{"formula": "zinc-blende GaP", "case": "Ta-on-Ga substitution, charge q = 0, 2S = 2", "xc": "HSE", "remark": "from a small supercell, whose images affect the defect strongly", "Ta self-force constant (same in all directions) [eV/Å²]": 17.5}
{"formula": "zinc-blende BP", "sg": "F-43m", "case": "Ta on B's site, neutral, 2 unpaired electrons", "xc": "r²SCAN", "Ta self-force constant (same in all directions) [eV/Å²]": 26.0}
{"formula": "B4 ZnO", "case": "Ta-on-Zn substitution, charge state +3", "xc": "GGA-PBEsol", "Ta self-force constant along the softest principal axis [eV/Å²]": 39.2, "on-site IFC of Ta (intermediate axis) [eV/Å²]": 45.4, "Ta self-force constant along the stiffest principal axis [eV/Å²]": 45.4}
{"formula": "cubic InP", "sg": "F-43m", "case": "Ta-on-In substitution, charge q = 0, 2S = 2", "xc": "GGA-PBEsol", "remark": "from a small supercell, whose images affect the defect strongly", "Ta self-force constant (same in all directions) [eV/Å²]": 16.2}
{"formula": "2H-AlN", "case": "Ta-on-Al substitution, charge state +2", "xc": "GGA-PBEsol", "Ta self-force constant along the softest principal axis [eV/Å²]": 34.3, "on-site IFC of Ta (intermediate axis) [eV/Å²]": 42.9, "Ta self-force constant along the stiffest principal axis [eV/Å²]": 42.9}